{"formula": "m-zirconium dioxide", "case": "F-vacancy pair (F_{O}–V_{O}), charge 0, spin 1/2, on the O site with 4 Zr at a mean 2.21 Å and the O site with 3 Zr at a mean 2.09 Å, about C1 symmetry, nucleus: O with 4 Zr at 2.13 to 2.31 Å, 3.95 Å from the atom with the most spin", "xc": "hybrid DFT (HSE06)", "¹⁷O Fermi contact term [MHz]": -3.37, "oxygen-17 anisotropic hyperfine constant b, defined by A∥ = a + 2b [MHz]": -2.95, "oxygen-17 quadrupole coupling constant (QCC) [MHz]": -1.26, "η_EFG": 0.13, "net spin within the atom's Voronoi cell [electrons]": 0.037, "net p-electron spin within the atom's projector augmented-wave sphere [electrons]": 0.009}
{"formula": "α-quartz SiO2", "sg": "P3221", "case": "Au on Si's site, charge 0, spin 1/2, about C1 symmetry, nucleus: O with 1 Si at 1.65 Å and 1 Au at 1.89 Å, 3.69 Å from the atom with the most spin", "xc": "r2SCAN on HSE06 geometries", "remark": "in a test radical the isotropic part was over 25% off the all-electron value", "¹⁷O Fermi contact term [MHz]": -30.1, "oxygen-17 anisotropic hyperfine constant b, defined by A∥ = a + 2b [MHz]": -50.3}